Computed values

Crystal, Symmetry, System, Functional, Remark, Result
barium yttrium oxide, "Fd-3m, #227", -, DFT-r2SCAN, -, volume 18 Å³/atom
Ga3BP4, Amm2, -, M08-SO, -, calculated smallest direct gap 3.557 eV
zinc-blende cadmium(II) selenide, -, "(110) plane strained biaxially by +2.4%, remaining dimensions unchanged", PBEsol+D3(BJ), -, "energy relative to the unstrained cell 11.89 meV/atom; mean in-plane stress, positive in tension 2.777 GPa"
silicon monophosphide, "R-3m, #166", -1% equibiaxial strain in (0001), BLYP+D3, -, "energy relative to the unstrained cell 2.468 meV/atom; mean in-plane stress, positive in tension -1.849 GPa"
C2 V1 W1, "P31m, #157", -, PET-OMat-S (machine-learned potential), -, volume 11 Å³/atom
Co2 Ni1 W1, "P4/mmm, #123", -, MACE-MPA-0 (machine-learned potential), -, elastic constant C44 156.5 GPa; Poisson's ratio (Hill average) 0.277; longitudinal speed of sound in a polycrystal 5.950 km/s; transverse speed of sound in a polycrystal 3.305 km/s; elastic Debye temperature 483.1 K
Al1 As2 Ga4 P3, "Imm2, #44", -, DFT-HSE06, -, volume 21 Å³/atom
Ba1 La4 Mg2 O10 Sr1, "I422, #97", -, DFT-r2SCAN, without LO-TO splitting, highest zone-center phonon frequency 636 cm-1
Sb1 Sc2 Se1, "P-6m2, #187", -, DFT-r2SCAN, -, volume 23 Å³/atom
Rh2PdZn3, P4/mmm, at 12 GPa, DFT-HSE06, -, density of states within about 0.2 eV of the Fermi level 0.269 states/eV per atom
SnGe, Imm2, -, optB88-vdW, doubtful: it includes the strain energy of another functional's geometry, formation energy 0.0 eV/atom
Bi1 La1 O6 Sc2, "Imm2, #44", -, SCAN, doubtful: it includes the strain energy of another functional's geometry, formation energy -3.2 eV/atom